First-principles data

Q: What does PBEsol on HSE06 geometries give for a V_O-Ti_Hf pair in polar orthorhombic HfO2 (Pca21, No. 29) (charge -2, spin 1, on the O site with 4 Hf at a mean 2.18 Å, about C1 symmetry, nucleus: O with 3 Hf at 2.02 to 2.15 Å, 3.5 Å from the atom with the most spin) (remark: the electron may be partly the host's own)?
A: The isotropic ¹⁷O hyperfine coupling a is -3.88 MHz, the axial ¹⁷O hyperfine coupling b (A∥ = a + 2b) is -1.12 MHz, the quadrupole coupling eQVzz/h of ¹⁷O is 1.41 MHz and the net spin on the atom (in its Voronoi cell) is 0.028 electrons.

Task: estimate the PBEsol on HSE06 geometries result for C on Si's site next to interstitial K in α-quartz SiO2 (P3221) (charge 0, spin 1/2, about C1 symmetry, nucleus: O with 1 C at 1.37 Å, 1 Si at 1.64 Å and 1 K at 2.48 Å, 1.37 Å from the atom with the most spin).
Answer: isotropic ¹⁷O hyperfine coupling a -10.3 MHz, axial ¹⁷O hyperfine coupling b (A∥ = a + 2b) -15.9 MHz, quadrupole coupling eQVzz/h of ¹⁷O -8.77 MHz and net spin on the atom (in its Voronoi cell) 0.090 electrons

Q: What does PBEsol on HSE06 geometries give for a V_Al-N_O pair in θ-Al2O3 (charge +1, spin 1/2, on the Al site with 4 O at a mean 1.77 Å and the O site with 3 Al at a mean 1.83 Å, about C1 symmetry, nucleus: O with 3 Al at 1.74 to 1.90 Å, 2.63 Å from the atom with the most spin)?
A: The isotropic ¹⁷O hyperfine coupling a is -8.33 MHz, the axial ¹⁷O hyperfine coupling b (A∥ = a + 2b) is -3.85 MHz, the quadrupole coupling eQVzz/h of ¹⁷O is 2.89 MHz and the net spin on the atom (in its Voronoi cell) is 0.023 electrons.

Q: What does r²SCAN on HSE06 geometries give for a Si_Hf-La_Hf pair in HfSiO4 (I41/amd, No. 141) (charge -2, spin 1/2, about C1 symmetry, nucleus: O with 1 Si at 1.59 Å and 1 Hf at 2.09 Å, 2.66 Å from the atom with the most spin) (remark: in a test radical the isotropic part was over 25% off the all-electron value)?
A: The isotropic ¹⁷O hyperfine coupling a is -86.6 MHz and the axial ¹⁷O hyperfine coupling b (A∥ = a + 2b) is -6.31 MHz.

Q: What does r²SCAN on HSE06 geometries give for a V_O-La_Hf pair in ordered Hf0.5Zr0.5O2 (Pc, No. 7) (polar orthorhombic phase, Hf and Zr in alternate (001) planes, charge -2, spin 1/2, on the O site with 2 Hf and 1 Zr at a mean 2.11 Å, about C1 symmetry, nucleus: O with 2 Hf at 2.06 to 2.16 Å and 1 Zr at 2.12 Å, 4.78 Å from the atom with the most spin) (remark: in a test radical the isotropic part was over 25% off the all-electron value)?
A: The isotropic ¹⁷O hyperfine coupling a is -9.29 MHz and the axial ¹⁷O hyperfine coupling b (A∥ = a + 2b) is -2.16 MHz.

Task: estimate the DD-PBE0 on HSE06 geometries result for a N_O-Ag_Zn pair in wurtzite ZnO (charge +2, spin 1, about Cs symmetry, nucleus: O with 4 Zn at 1.90 to 2.01 Å, 2.86 Å from the atom with the most spin, mean of 2 alike).
Answer: isotropic ¹⁷O hyperfine coupling a -4.37 MHz, axial ¹⁷O hyperfine coupling b (A∥ = a + 2b) -1.66 MHz, quadrupole coupling eQVzz/h of ¹⁷O -1.52 MHz and net spin on the atom (in its Voronoi cell) 0.020 electrons

Q: What does r²SCAN on HSE06 geometries give for Zn_Y in bixbyite Y2O3 (charge +2, spin 3/2, on the Y site with 6 O at a mean 2.28 Å, about C3 symmetry, nucleus: O with 3 Y at 2.30 to 2.39 Å, with the most spin, mean of 3 alike) (remark: a lower, rearranged state exists; the ground state is unsure; in a test radical the isotropic part was over 25% off the all-electron value)?
A: The isotropic ¹⁷O hyperfine coupling a is -27.3 MHz and the axial ¹⁷O hyperfine coupling b (A∥ = a + 2b) is -36.5 MHz.

Task: estimate the DD-PBE0 on HSE06 geometries result for an Y_Zr-Y_Zr pair in monoclinic ZrO2 (P21/c, No. 14) (charge -1, spin 1/2, about C1 symmetry, nucleus: O with 2 Zr at 2.00 to 2.10 Å and 1 Y at 2.18 Å, 2.86 Å from the atom with the most spin) (remark: this charge is never the stable one).
Answer: isotropic ¹⁷O hyperfine coupling a -3.75 MHz, axial ¹⁷O hyperfine coupling b (A∥ = a + 2b) -4.15 MHz, quadrupole coupling eQVzz/h of ¹⁷O 1.24 MHz and net spin on the atom (in its Voronoi cell) 0.023 electrons

Q: What does PBEsol on HSE06 geometries give for Au on Mg's site in MgO (Fm-3m) (charge +2, spin 1/2, about D4h symmetry, nucleus: O with 1 Au at 2.02 Å and 5 Mg at 2.15 to 2.26 Å, 2.02 Å from the atom with the most spin, mean of 4 alike)?
A: The isotropic ¹⁷O hyperfine coupling a is -8.33 MHz, the axial ¹⁷O hyperfine coupling b (A∥ = a + 2b) is -4.91 MHz, the quadrupole coupling eQVzz/h of ¹⁷O is -8.27 MHz and the net spin on the atom (in its Voronoi cell) is 0.026 electrons.

Task: estimate the r²SCAN on HSE06 geometries result for a P_Ge-Hf_Ge pair in quartz-type GeO2 (charge 0, spin 1/2, about C1 symmetry, nucleus: O with 2 Ge at 1.73 to 1.79 Å, 1.79 Å from the atom with the most spin, the lower in isotropic coupling's size of 2 such) (remark: this charge is never the stable one; in a test radical the isotropic part was over 25% off the all-electron value).
Answer: isotropic ¹⁷O hyperfine coupling a -51.4 MHz and axial ¹⁷O hyperfine coupling b (A∥ = a + 2b) -20.4 MHz

Task: estimate the r²SCAN on HSE06 geometries result for La on Zr's site next to N on O's site in ZrSiO4 (I41/amd) (charge +1, spin 1/2, about C1 symmetry, nucleus: O with 1 Si at 1.61 Å, 1 Zr at 2.17 Å and 1 La at 2.29 Å, 4.84 Å from the atom with the most spin) (remark: a lower, rearranged state exists; in a test radical the isotropic part was over 25% off the all-electron value).
Answer: isotropic ¹⁷O hyperfine coupling a -4.92 MHz and axial ¹⁷O hyperfine coupling b (A∥ = a + 2b) -1.47 MHz

Task: estimate the PBEsol on HSE06 geometries result for Fe_La in hexagonal La2O3 (charge +3, spin 2, about C1 symmetry, nucleus: O with 5 La at 2.61 to 2.81 Å and 4 O at 2.87 to 2.95 Å, 3.43 Å from the atom with the most spin) (remark: this charge is never the stable one; a lower, rearranged state exists; not a gapped ground state in this method).
Answer: isotropic ¹⁷O hyperfine coupling a -5.46 MHz, axial ¹⁷O hyperfine coupling b (A∥ = a + 2b) -21.5 MHz, quadrupole coupling eQVzz/h of ¹⁷O -9.79 MHz and net spin on the atom (in its Voronoi cell) 0.622 electrons

Q: What does PBEsol on HSE06 geometries give for a V_In-Hf_In pair in cubic In2O3 (charge -1, spin 1/2, on the In site with 6 O at a mean 2.18 Å and the In site with 6 O at a mean 2.19 Å, about C1 symmetry, nucleus: O with 4 In at 2.14 to 2.27 Å, 2.67 Å from the atom with the most spin) (remark: this charge is never the stable one)?
A: The isotropic ¹⁷O hyperfine coupling a is -0.72 MHz, the axial ¹⁷O hyperfine coupling b (A∥ = a + 2b) is -10.5 MHz, the quadrupole coupling eQVzz/h of ¹⁷O is 1.77 MHz and the net spin on the atom (in its Voronoi cell) is 0.062 electrons.

Task: estimate the r²SCAN on HSE06 geometries result for Os_Ti in antiferrodistortive SrTiO3 (charge -1, spin 1/2, about C4h symmetry, nucleus: O with 1 Ti at 1.90 Å, 1 Os at 1.99 Å and 2 Sr at 2.70 Å, 1.99 Å from the atom with the most spin, mean of 4 alike) (remark: some of the distortion may be the host's own; in a test radical the isotropic part was over 25% off the all-electron value).
Answer: isotropic ¹⁷O hyperfine coupling a -6.53 MHz and axial ¹⁷O hyperfine coupling b (A∥ = a + 2b) -7.11 MHz

Task: estimate the r²SCAN on HSE06 geometries result for a F_O-Al_Ti pair in rutile TiO2 (charge +1, spin 1/2, about C1 symmetry, nucleus: O with 3 Ti at 1.90 to 2.01 Å, 2.79 Å from the atom with the most spin, mean of 2 alike) (remark: in a test radical the isotropic part was over 25% off the all-electron value).
Answer: isotropic ¹⁷O hyperfine coupling a -5.75 MHz and axial ¹⁷O hyperfine coupling b (A∥ = a + 2b) -4.71 MHz